First-principles data

Formula  Symmetry  Theory  Interband ε2 (3 eV)  Interband ε2 (5 eV)
In3Ga4Sn2  P-1, no. 2  r2SCAN meta-GGA  10  2.2